Computed values

- InGaZnO4 quenched into the amorphous state at 270 K ps⁻¹, O atom (bonded to 2 In and 1 Zn; 2.42 Å from the defect) at an O vacancy (charge +2; the missing O was bonded to 3 In; nearest metals In at 2.3 Å, In at 2.5 Å, In at 2.7 Å, In at 3.2 Å and Ga at 3.5 Å): r2SCAN meta-GGA (remark: not checked against measurements; a learned potential made the glass; without the cell's charged background, about 0.2 eV higher per unit of positive charge; with the core hole its sign may differ) initial-state contribution to the O 1s binding energy shift from the average over O atoms in the defect-free film -0.10 eV, initial-state contribution to the O 1s binding energy shift, referenced to the same atom with no defect present 0.40 eV